Calculations on the reaction Si-H* + SiH3(NSi2H6) → Si-NSi2H6* + SiH4 (ligand's swap with surface hydrogen) on Si(100)-(2×1) with a monolayer of hydrogen (one H on every dimerized Si) (calculated in a cell of 1.18 square nanometers) with HSE06-D3(BJ)//r²SCAN+rVV10 with a ωB97M-V cluster correction (remark: not checked against measurements; the saddle covers only part of the step) yield an activation barrier (from the adsorbed state) of 1.69 eV, a transition-state energy (relative to the separated reactants) of 1.09 eV, a reverse barrier (from the adsorbed products) of 1.61 eV and an overall barrier (largest rise from any state to a later one, desorption included) of 1.69 eV.
Calculations on the reaction O-H* + SiMe3Cl + H2O → O-SiMe3* + HCl + H2O (first ligand exchange) on α-cristobalite SiO₂(101) with 4.9 single Si-OH groups per nm² (cell cross-section 1.63 nm² parallel to the surface) with r²SCAN+rVV10 (remark: this method missed its lab check on barriers) yield an activation barrier (from the adsorbed state) of 1.16 eV, a transition-state energy (relative to the separated reactants) of -0.15 eV and a reverse barrier (from an intermediate) of 1.14 eV.